Computed values

Calculations on the (W_Hf–Sn_Hf) defect complex in monoclinic HfO₂ (charge -2, spin 1, about C1 symmetry, nucleus: O with 3 Hf at 2.08 to 2.35 Å and 1 W at 2.21 Å, 2.21 Å from the atom with the most spin) with r2SCAN on HSE06 geometries (remark: in a test radical the isotropic part was over 25% off the all-electron value) yield an isotropic ¹⁷O hyperfine coupling a of -3.17 MHz and an axial ¹⁷O hyperfine coupling b (A∥ = a + 2b) of -2.18 MHz. With DFT-r2SCAN, we obtain for an O atom (bonded to 2 Ga and 1 Zn; to 2 Ga and 2 Zn without the defect; 1.77 Å from the defect) at an O vacancy (charge 0; the missing O was bonded to 2 Ga and 1 Zn; nearest metals Ga at 0.9 Å, Ga at 2.0 Å, Zn at 2.2 Å, Zn at 2.9 Å and Ga at 3.2 Å) in amorphous In-Ga-Zn oxide (In:Ga:Zn = 2:3:1) (remark: not checked against measurements; a learned potential made the glass; includes a lasting rearrangement of the glass; with the core hole its sign may differ) an initial-state O 1s binding-energy shift (relative to its element's mean in the defect-free film) of 0.77 eV and an initial-state O 1s binding-energy shift (relative to the same atom without the defect) of 0.50 eV. With G0W0@ωB97X-D3(BJ)//ωB97X-D3(BJ), we obtain for gaseous BCl(NMe3) (name: chloro(trimethylamine)boron) a binding energy of occupied level 7 (counted from the highest, with levels of like energy grouped) of 14.8 eV, a binding energy of occupied level 8 (counted from the highest, with levels of like energy grouped) of 15.3 eV, a binding energy of occupied level 9 (counted from the highest, with levels of like energy grouped) of 17.2 eV and a binding energy of occupied level 10 (counted from the highest, with levels of like energy grouped) of 18.2 eV. With HSE06 ΔSCF on r2SCAN geometries, we obtain for a Zn atom (neighbours O at 1.98, 2.00 and 2.02 Å; H at 1.62 Å; nearest metal Zn at 2.80 Å; 1.62 Å from the defect) at an O vacancy holding two H (charge 0; as two H on metals; the missing O was bonded to 1 In and 3 Zn; nearest metals Zn at 1.8 Å, In at 1.8 Å, Zn at 2.2 Å, Zn at 2.7 Å and In at 3.2 Å) in amorphous In-Zn oxide (In:Zn = 1:2) (remark: not checked against measurements; a learned potential made the glass) a core-level Zn 2p binding-energy shift (relative to its element's mean in the defect-free film) of 0.10 eV. With DFT-r2SCAN, we obtain for calcium diffusion by exchange with a vacancy in Si2 W1 in I4/mmm, #139 (substitutional on the Si site, paired with V_Si) (remark: this method missed its lab check; may not be converged with the cell's size) an activation energy of diffusion at a fixed vacancy concentration of 0.51 eV. With DFT-HSE06, we obtain for La-Mo co-doped m-Hf₀.₅Zr₀.₅O₂ (P21/c), 12.5 cat% La and 6.25 cat% Mo (unstressed, disorder represented by a single Hf₁₃Zr₁₃La₄Mo₂O₆₄ quasirandom cell) (remark: not checked against measurements; the monoclinic phase is strongly distorted) a calculated band gap (counting any defect levels) of 3.52 eV. With DFT-HSE06, we obtain for V_As near the interface of coherently strained In₀.₅Al₀.₅As on In₀.₅Ga₀.₅As(001) (3.7 angstroms inside the In₀.₅Ga₀.₅As from interface 1, at a site with 2 Ga and 2 In bonds) (remark: one site in one model; the defect moves or rebonds away from this site; not converged with the cell's size; this method missed its lab check) an effective correlation energy U (charge -2) of -0.18 eV. With rev-vdW-DF2, we obtain for Ag_3 on clean rutile TiO₂(110) (not reacted with the substrate) (remark: the same calculation in r2SCAN+rVV10 missed its lab check; depends on the slab's thickness) an energy of the heaped or upright form less the flat-lying form of -0.18 eV. With DFT-r2SCAN, we obtain for an O atom (bonded to 4 In; 2.99 Å from the defect) at an O vacancy (charge +2; the missing O was bonded to 2 In and 2 Zn; nearest metals Zn at 2.1 Å, In at 2.2 Å, In at 2.6 Å, Zn at 2.8 Å and Zn at 3.1 Å) in amorphous InGaZnO_x (In/Ga/Zn molar ratio 5/1/6) (remark: such values missed their lab check; a learned potential made the glass) a quadrupole coupling C_Q of ¹⁷O of -3.22 MHz and a field-gradient asymmetry η of 0.88. With rev-vdW-DF2, we obtain for SiH₂I* on Si-terminated Mo₃Si(110) precovered by CO* at 3.0 nm⁻² (lateral cell area: 1.35 nm²) (remark: an adsorbed state may be short-lived) a net Bader charge on the adsorbate of -0.34 e, a work function change on adsorption of 0.00 eV and a highest harmonic wavenumber of the adsorbate of 2109 cm-1. Calculations on AlH(CH₃)₂(ads) on (Al,Rh)-terminated RhAl(110) with Cl preadsorbed at 5.9 nm⁻² (lateral cell area: 1.01 nm²) with optB88-vdW//rev-vdW-DF2 (remark: the same calculation in rev-vdW-DF2 missed its lab check on clean surfaces; a bond is so stretched that an adsorbate may be little more than its pieces; the layer rearranges into a higher form than its reference, and a lower one may exist; it may split as it lands) yield an adsorption energy (negative if bound) of -2.10 eV and a change in adsorption energy from the clean surface (positive if weaker) of 0.26 eV. Calculations on the (Zr_Al–Ge_Al) defect complex in 2H-AlN (q = -1, S = 1/2, approximate Cs symmetry) with DD-PBE0 on HSE06 geometries yield a net spin on all the Al atoms of 0.15 electrons, a net spin on all the Ge atoms of 0.13 electrons, a net spin on all the N atoms of 0.25 electrons and a net spin on all the Zr atoms of 0.47 electrons. Calculations on an F atom (bonded to Ga; one of 3 alike) of gaseous gallium trifluoride (GaF3) (free molecule) with all-electron r2SCAN ΔSCF on r2SCAN+rVV10 geometries (remark: its lab check passed, but lacked some of these elements) yield a core-level F 1s binding-energy shift (relative to F bonded to H in gaseous HF) of -1.52 eV. Calculations on Mg on Al's site next to Zn on Al's site in alpha-Al2O3 in R-3c (charge +1, spin 3/2, about C1 symmetry, nucleus: O with 3 Al at 1.88 to 1.99 Å and 1 Zn at 2.07 Å, 4.72 Å from the atom with the most spin) with DFT-HSE06 yield an isotropic ¹⁷O hyperfine coupling a of -10.6 MHz, an axial ¹⁷O hyperfine coupling b (A∥ = a + 2b) of -14.3 MHz, a quadrupole coupling eQVzz/h of ¹⁷O of -4.65 MHz, a field-gradient asymmetry η of 0.69, a net spin on the atom (in its Voronoi cell) of 0.256 electrons and a net s spin on the atom (in its PAW sphere) of 0.006 electrons. With r2SCAN+rVV10, we obtain for the reaction N-H* + Ti(OEt)4 → N-Ti(OEt)3* + EtOH (first ligand exchange) on β-Si3N4(0001) with 6.0 NH2 and 6.0 NH per nm² (1.50 nm² cell) a highest occupied level of the slab (after the step, with any gaseous product gone, relative to vacuum) of -4.05 eV, a lowest unoccupied level of the slab (after the step, with any gaseous product gone, relative to vacuum) of -1.30 eV and a change in the cell's outward dipole (after the step, with any gaseous product gone, from the surface before the step) of 0.16 e Å. With r2SCAN+rVV10, we obtain for the band of the La-O stretch of OH bonded to La (one mode per cell) at the reacting site after the step La-O-H* + HfCl4 → La-O-HfCl3* + HCl (earlier: LaCp3 binds at O-H and loses Cp as CpH, then H2O replaces the grafted group's Cp with OH, releasing CpH (twice)) on hydroxylated α-cristobalite SiO₂(101) (single silanols, 4.9 OH/nm²) (A_cell = 1.6 nm²) (remark: such values missed their lab check in r2SCAN+rVV10; the product may have lower forms; less sure, as it couples to atoms that were held) a harmonic wavenumber of 484 cm-1 and a harmonic wavenumber with D in place of H of 469 cm-1. With RPBE, we obtain for lateral Ti transport along the coincidence interface of the (111) face of Rh with the Si-terminated (111) face of 3C-SiC (4:3 surface unit cells, twist angle 30°, in-plane strain in SiC of 0.7% and 0.7%) (remark: the same calculation in r2SCAN missed its lab check; an idealized interface) an activation energy including any defect formation (along [-101]) of 2.97 eV, an activation energy including any defect formation (along [1-21]) of 2.97 eV, an activation energy in the easiest direction minus the bulk's of -0.49 eV and an activation energy in the easiest direction minus the bulk's, plus the segregation energy of -0.60 eV. Calculations on the reaction CoCp(CO)2 → Co(C5H5)(CO)* + CO* (dissociative adsorption) on bare Pd(111) (1.05 nm² cell) with r2SCAN+rVV10 (remark: r2SCAN+rVV10's magnetism here may be an artefact) yield a Bader charge of the reacting Pd atom at the transition state of 0.04 e, a Bader charge of the reacting Co atom at the transition state of 0.68 e and a Bader charge of the reacting C atom at the transition state of 0.83 e. Calculations on an O atom (bonded to 3 In and 1 Zn; 2.71 Å from the defect) at an O vacancy with one H 3.7 Å away (charge -1; as H on metal; the missing O was bonded to 3 In; the metals nearest to the vacant site are In at 1.9 Å, In at 2.0 Å, In at 2.4 Å, In at 2.7 Å and Zn at 4.0 Å) in amorphous oxide of In and Zn in the atomic ratio 5:1 with HSE06 on r2SCAN geometries (remark: such values missed their lab check; a learned potential made the glass; the structure isn't a minimum in HSE06; it may ionize in a larger cell; metals trap two of the electrons, and in HSE06 such forms are almost never as stable as charge +1) yield a quadrupole coupling C_Q of ¹⁷O of 3.88 MHz. With DFT-HSE06, we obtain for a Pd_Zn center in ordered ZnSe₀.₂₅S₀.₇₅ in P4̄3m, #215 (ordered alloy, chemical potentials referenced to the elemental phases) (remark: a hybrid suits this metal reservoir poorly; not checked against measurements) a formation energy with Fermi level in mid gap of 2.44 eV, a most stable charge with Fermi level in mid gap of -1 e, a formation energy with Fermi level at valence band top (charge +1) of 2.09 eV, a formation energy with Fermi level at valence band top (charge 0) of 2.50 eV, a formation energy with Fermi level at valence band top (charge -1) of 3.96 eV and a formation energy with Fermi level at valence band top (charge -2) of 6.70 eV. Calculations on a C atom (bonded to 3 H and C; one of 3 alike) of intact adsorbed AlEt3 on pristine MgO(100) (surface coverage 0.71 nm⁻²) with HSE06 ΔSCF on r2SCAN+rVV10 geometries (remark: its lab check passed, but had no case like this) yield a core-level C 1s binding energy (from the vacuum level of the adsorbate-free surface, calibrated to one measured line) of 288.91 eV. Calculations on vanadium on the silicon site adjacent to aluminum on the silicon site in 4H-SiC in P6₃mc, #186 (4H polytype, charge -1, spin 1/2, on the hexagonal site of Si and the quasi-cubic site of Si, about Cs symmetry, nucleus: C with 2 Si at 1.84 Å, 1 V at 1.92 Å and 1 Al at 2.00 Å, 1.92 Å from the atom with the most spin) with DFT-HSE06 yield an isotropic ¹³C hyperfine coupling a of -22.8 MHz, an axial ¹³C hyperfine coupling b (A∥ = a + 2b) of -2.13 MHz, a net spin on the atom (in its Voronoi cell) of -0.026 electrons, a net s spin on the atom (in its PAW sphere) of -0.004 electrons and a net p spin on the atom (in its PAW sphere) of -0.025 electrons. Calculations on Mn on Ge's site in rutile GeO2 in P42/mnm (charge 0, spin 3/2, about D2h symmetry, nucleus: Mn with 6 O at 1.88 to 1.91 Å, part of the defect and with the most spin) with DD-PBE0 on HSE06 geometries yield a net spin on the atom (in its Voronoi cell) of 2.923 electrons. With HSE06-D3(BJ)//r2SCAN+rVV10, we obtain for the reaction Sr* + F* + HCOOH(g) → Sr(HCOO)* + HF(g) at a top Sr atom (originally bonded to 7 F) on SrF₂(111) surface (A = 1.29 nm² per surface cell) (remark: not checked against measurements) a reaction energy of the ligand's uptake of 0.10 eV. Calculations on a bilayer of GaSe-type GaInS2 (S-Ga-In-S from the bottom) on ZrS2 with its upper layer shifted 5/12 of the cell's long diagonal from AbC CbbC stacking (sites lettered from the bottom, anions in capitals, strained to a common lattice, AbC AccA is at 1/3) with r2SCAN+rVV10 (remark: not checked against measurements) yield an energy relative to AbC AccA stacking of 9.32 meV per unit cell, an interlayer spacing between the facing atomic planes of 3.144 Å and an electrostatic potential step (vacuum above minus below) of -393.9 mV. With r2SCAN on HSE06 geometries, we obtain for the (O_C–Al_C) defect complex in cubic diamond (C) (charge 0, spin 1/2, about Cs symmetry, nucleus: C with 4 C at 1.50 to 1.55 Å, 1.5 Å from the atom with the most spin) a net spin on the atom (in its Voronoi cell) of -0.011 electrons. With r2SCAN+rVV10 on rescaled rev-vdW-DF2 geometries, we obtain for Sc substituting for one Ti atom at a depth of 4.7 Å in Si-terminated C54 TiSi₂(111) (lattice constants ordered a < b < c) (remark: the same calculation in rev-vdW-DF2 missed its lab check on pure metals; the clean surface is partly reconstructed) a substitution energy (Sc taken from solid Sc, Ti returned to solid Ti) of 0.78 eV. Calculations on indiffusion of atomic fluorine at the aluminum/ruthenium-terminated RuAl(110) surface (adsorbed fluorine at 5.3 atoms per nm² (4 per cell), only the most loosely bound atom leaving the adlayer, from its most favorable surface site to its most favorable site at most 2.15 Å below the surface) with r2SCAN+rVV10 + harmonic transition-state theory on rescaled rev-vdW-DF2 geometries and vibrations (remark: not checked against measurements; the slab may have a lower magnetic state) yield a log10 of the rate constant in s⁻¹ (200 °C) of -34.6, a log10 of the rate constant in s⁻¹ (300 °C) of -26.4 and a log10 of the rate constant in s⁻¹ (400 °C) of -20.7. With PBE0-D3(BJ)/SMD//B3LYP-D4, we obtain for the aqueous cleavage of the Si-P bond of SiH2(OH)-PH2 (a cluster model of phosphorus-doped silicon) by acid hydrolysis with H3O⁺ (with 3 extra water molecules treated explicitly, 1 mol L⁻¹ etchant, direct pathway involving no adduct) (remark: this method missed its lab check; no saddle was found, so a constrained structure stands in for it; probably too high, as the hydronium must stay beside the bond) a Gibbs energy of the second transition state relative to the separated reactants (Si-O forms, Si-P breaks and H transfer, 25 °C) of 62.3 kJ/mol. Calculations on gaseous InCl(OH)2 (name: chlorodihydroxoindium) with binary-encounter-Bethe (BEB) theory on Hartree-Fock orbitals with an ωB97M-V threshold (remark: this method missed its lab check) yield a peak total electron-impact ionization cross section of 9.94 Å². Calculations on oxygen vacancy near the a-HfO₂/a-Al₂O₃ interface (3.0 Å into the amorphous HfO₂ from interface 1, site bonded to 3 Hf, EF at the VBM of amorphous HfO₂, vs. O₂ molecules) with HISS (remark: one site in one model; not checked against measurements) yield a formation energy (charge +1) of 2.01 eV and a formation energy (charge 0) of 6.49 eV. With HSE06 on r2SCAN geometries, we obtain for an O atom (bonded to 1 In and 3 Zn; 2.76 Å from the defect) at an O vacancy holding one H (charge +1; as H on metal; the missing O was bonded to 3 In and 1 Zn; nearest metals In at 2.0 Å, In at 2.1 Å, Zn at 2.5 Å, In at 2.6 Å and Zn at 3.2 Å) in amorphous In-Ga-Zn oxide (In:Ga:Zn = 2:1:3) (remark: such values missed their lab check; a learned potential made the glass) a quadrupole coupling C_Q of ¹⁷O of -1.12 MHz.